Calculated properties

Compound  Case  Method  Remark  IR intensity per cell from the dynamic dipole normal to the surface [km/mol]
low-cristobalite SiO$_{2}$(101) (single-silanol coverage: 4.9 nm⁻²)  band of the Si-O stretch of OH bonded to Si (mixed with the bend of OH bonded to Si; motion of the slab's own bonds; the lower in wavenumber of 2 such; 3 modes per cell) at the reacting site before the step O-H* + Hf(MeCp)2Me(OMe) → O-Hf(MeCp)2Me* + MeOH, cell area 1.6 nm²  rev-vdW-DF2  not checked against measurements  300